TASK on r²SCAN geometries gives P42/mnm SnO$_2$ containing 5.7×10²⁰ W atoms/cm³ in place of 2.08% of the Sn atoms (periodic charge-neutral doping, pristine r2SCAN lattice constants, SOC not included) (remark: not checked against measurements; dopant states pin the Fermi level, so the carrier count is an estimate) a mean energy of the lowest minority-spin W d level in the conduction band (above the valence band edge) of 4.24 eV, a bottom of the lowest minority-spin W d level in the conduction band (above the valence band edge) of 4.12 eV, a top of the lowest minority-spin W d level in the conduction band (above the valence band edge) of 4.36 eV, a filling of the lowest minority-spin W d level in the conduction band of 0.0 % and a share on W of the lowest minority-spin W d level in the conduction band of 58 %.